Calculated properties

PBEsol gives SnZrBa$_{2}$O$_{6}$ (space group P4/mmm) (ε$_{biax}$ = -1.2% in the (001) plane) a static dielectric constant of 32.9.

PBE gives ordered Mg$_{0.5}$Zn$_{0.5}$O (space group R3m) (ε$_{biax}$ = +3% in the (0001) plane) a static dielectric constant of 8.6.

PBE gives 4H-ZnS (space group P6$_{3}$mc) (+3.6% biaxial strain in (0001), no Poisson relaxation) a static dielectric constant of 10.5. In the lab, unstrained ZnS (phase not stated) shows a static permittivity of 8.4 (radar frequency).

PBE predicts that Zn$_{2}$MgS$_{2}$Se (space group P3m1) has a static dielectric constant of 8.9.